First-principles data

- SnCN2 (R-3m): DFT (r2SCAN) me* 0.45 m0
- rocksalt strontium oxide: GLLB-SC me* 0.57 m0; vs observed: electron mass = 0.77 m_e (polaron, Hall mobility)
- HfSiC2 (P3m1), ε_biax = +1.6% in the (0001) plane, all other strains zero: TASK me* 0.33 m0
- Zr2N2S (P-3m1), +1% biaxial strain in the (0001) plane: DFT-PBE me* 0.44 m0